Computed values

Compound	Space group	System	Theory	Remark	Result
Ca4SiN4	P2_1/c, monoclinic	Li_Ca defect, at (0.35, 0.65, 0.23) on a 4e lattice site	r2SCAN with HSE06 band edges	-	number of unpaired spins in charge state 0 1; number of unpaired spins in charge state -1 0.00
Al2Ge2O7	C2/c, monoclinic	Mg_Al defect	r2SCAN with HSE06 band edges	-	number of unpaired spins in charge state +3 0.00; number of unpaired spins in charge state +2 1; number of unpaired spins in charge state +1 0.00; number of unpaired spins in charge state 0 1; number of unpaired spins in charge state -1 0.00
trirutile ZnTa2O6	-	Ti_Ta defect	r2SCAN with HSE06 band edges	-	number of unpaired spins in charge state +1 0.00; number of unpaired spins in charge state -1 0.00; number of unpaired spins in charge state -2 1
MgGeAs2	I-42d	As vacancy	r2SCAN with HSE06 band edges	-	number of unpaired spins in charge state +1 0.00; number of unpaired spins in charge state 0 1; number of unpaired spins in charge state -1 0.00
RbZn2(HPO4)(PO4)	P-1, triclinic	vanadium incorporated on the Zn sublattice, crystallographic site 2i, (x, y, z) = (0.31, 0.39, 0.89)	r2SCAN with HSE06 band edges	-	number of unpaired spins in charge state +3 0.00; number of unpaired spins in charge state +2 1; number of unpaired spins in charge state +1 2; number of unpaired spins in charge state 0 3
W7MoSe16	P-6m2, hexagonal	N_Se defect, Wyckoff position 6n (0.83, 0.17, 0.13)	r2SCAN+rVV10 with HSE06 band edges	-	number of unpaired spins in charge state 0 1; number of unpaired spins in charge state -1 0.00
WSeS	P-3m1, trigonal	N_S defect	r2SCAN+rVV10 with HSE06 band edges	-	number of unpaired spins in charge state 0 1; number of unpaired spins in charge state -1 0.00
Mg4ZnSe5	R3m, rhombohedral	Li_Mg defect, 3a position with (x, y, z) = (0, 0, 0.2)	r2SCAN+rVV10 with HSE06 band edges	further charges may be stable	number of unpaired spins in charge state 0 1; number of unpaired spins in charge state -1 0.00
V2O3(SeO3)2	P2_1/c, monoclinic	Va_V defect, at (0.39, 0.13, 0.63) on a 4e lattice site	r2SCAN+rVV10 with HSE06 band edges	-	number of unpaired spins in charge state -5 0.00
BaZnSnS4	Fdd2, orthorhombic	Vac_Sn defect, crystallographic site 16b, atomic coordinates (0.07, 0.38, 0.29)	r2SCAN+rVV10 with HSE06 band edges	further charges may be stable	number of unpaired spins in charge state +2 0.00; number of unpaired spins in charge state 0 0.00; number of unpaired spins in charge state -2 0.00; number of unpaired spins in charge state -3 1; number of unpaired spins in charge state -4 0.00
FeAs4	C222_1, orthorhombic	N_As defect, Wyckoff site 8c, atomic coordinates 0.22, 0.48, 0.7	r2SCAN with HSE06 band edges	-	number of unpaired spins in charge state +1 1; number of unpaired spins in charge state 0 0.00; number of unpaired spins in charge state -1 1
alpha-ZnP2	P4_32_12, tetragonal	Ge_P defect, crystallographic site 8b, atomic coordinates (0.18, 0.7, 0.44)	r2SCAN with HSE06 band edges	-	number of unpaired spins in charge state +1 0.00; number of unpaired spins in charge state 0 1; number of unpaired spins in charge state -1 0.00
Zr2Pt2GaBi	I-42d, tetragonal	Vac_Bi defect	r2SCAN with HSE06 band edges	further charges may be stable	number of unpaired spins in charge state +1 0.00; number of unpaired spins in charge state 0 1; number of unpaired spins in charge state -3 2
Sr2Ti3O8	C2/m, monoclinic	H_i defect	r2SCAN with HSE06 band edges	-	number of unpaired spins in charge state +1 0.00; number of unpaired spins in charge state 0 1; number of unpaired spins in charge state -1 0.00
OsSbSe	P2_1/c, monoclinic	Br_Se defect	r2SCAN with HSE06 band edges	further charges may be stable	number of unpaired spins in charge state +1 0.00; number of unpaired spins in charge state 0 1; number of unpaired spins in charge state -1 0.00
Mg4ZrN4	P-1, triclinic	Co_Zr defect	r2SCAN with HSE06 band edges	-	number of unpaired spins in charge state +3 2; number of unpaired spins in charge state +2 1; number of unpaired spins in charge state +1 0.00; number of unpaired spins in charge state 0 5; number of unpaired spins in charge state -1 4
BaTeO3	P21/m	interstitial Ba	r2SCAN with HSE06 band edges	further charges may be stable	number of unpaired spins in charge state +2 0.00; number of unpaired spins in charge state +1 1
RhSnS	P2_1/c, monoclinic	Cl_S defect	r2SCAN with HSE06 band edges	further charges may be stable	number of unpaired spins in charge state +1 0.00; number of unpaired spins in charge state 0 1
YMgAlSe4	Imma, orthorhombic	Be_Al defect	r2SCAN+rVV10 with HSE06 band edges	-	number of unpaired spins in charge state +2 1; number of unpaired spins in charge state +1 0.00; number of unpaired spins in charge state 0 1; number of unpaired spins in charge state -1 0.00
Y2ZnS4	Pnma, orthorhombic	S_Zn defect	r2SCAN with HSE06 band edges	-	number of unpaired spins in charge state +2 0.00; number of unpaired spins in charge state +1 1; number of unpaired spins in charge state 0 0.00; number of unpaired spins in charge state -1 1; number of unpaired spins in charge state -2 0.00
Hf3ZrO8	P1, triclinic	F_O defect, 1a position with (x, y, z) = (0.34, 0.64, 0.6)	r2SCAN with HSE06 band edges	-	number of unpaired spins in charge state +1 0.00; number of unpaired spins in charge state 0 1; number of unpaired spins in charge state -1 0.00
SrWON2	P1, triclinic	N_O defect, 1a position with (x, y, z) = (0.77, 0.72, 0.27)	r2SCAN with HSE06 band edges	-	number of unpaired spins in charge state +2 1; number of unpaired spins in charge state +1 0.00; number of unpaired spins in charge state -1 0.00
RbAg3S2	C2/m, monoclinic	vanadium incorporated on the Ag sublattice, crystallographic site 4i, (x, y, z) = (0.4, 0, 0.35)	r2SCAN with HSE06 band edges	further charges may be stable	number of unpaired spins in charge state +3 1; number of unpaired spins in charge state +2 2
CaMgB14	Imma, orthorhombic	Vac_Mg defect	r2SCAN with HSE06 band edges	-	number of unpaired spins in charge state +2 0.00; number of unpaired spins in charge state +1 1; number of unpaired spins in charge state 0 0.00; number of unpaired spins in charge state -1 1; number of unpaired spins in charge state -2 0.00
zinc blende GeSi	-	Ni_Ge defect	r2SCAN with HSE06 band edges	further charges may be stable	number of unpaired spins in charge state 0 0.00; number of unpaired spins in charge state -1 1; number of unpaired spins in charge state -2 0.00
MgTi2O2(PO4)2	P21/c	Mg vacancy	r2SCAN with HSE06 band edges	-	number of unpaired spins in charge state +4 0.00; number of unpaired spins in charge state +2 2; number of unpaired spins in charge state +1 1; number of unpaired spins in charge state 0 0.00; number of unpaired spins in charge state -1 1; number of unpaired spins in charge state -2 0.00
ScPSe3S	P-1	Br on Se's site, site 2i at 0.41 0.26 0.37	r2SCAN+rVV10 with HSE06 band edges	-	number of unpaired spins in charge state +1 0.00; number of unpaired spins in charge state 0 1; number of unpaired spins in charge state -1 0.00
DyBi2O4I	P4/mmm	O vacancy	r2SCAN with HSE06 band edges	-	number of unpaired spins in charge state +2 0.00; number of unpaired spins in charge state +1 1; number of unpaired spins in charge state 0 0.00
BiSb3O9	P21/m	N on O's site, site 4f at 0.27 0.54 0.47	r2SCAN with HSE06 band edges	-	number of unpaired spins in charge state +3 0.00; number of unpaired spins in charge state +1 0.00; number of unpaired spins in charge state 0 1; number of unpaired spins in charge state -1 0.00
ScSiTe3	P-31m, trigonal	Vac_Sc defect	r2SCAN+rVV10 with HSE06 band edges	further charges may be stable	number of unpaired spins in charge state +1 0.00; number of unpaired spins in charge state 0 1; number of unpaired spins in charge state -2 1; number of unpaired spins in charge state -3 0.00
MgHf2O5	Cmcm, orthorhombic	Vac_O defect, Wyckoff site 8f, x = 0, y = 0.05, z = 0.11	r2SCAN with HSE06 band edges	further charges may be stable	number of unpaired spins in charge state +2 0.00; number of unpaired spins in charge state +1 1; number of unpaired spins in charge state 0 0.00; number of unpaired spins in charge state -1 1; number of unpaired spins in charge state -2 2
Ba2P2TeO9	P-1, triclinic	Vac_Ba defect, crystallographic site 2i, (x, y, z) = (0.37, 0.81, 0.42)	r2SCAN with HSE06 band edges	-	number of unpaired spins in charge state -1 1; number of unpaired spins in charge state -2 0.00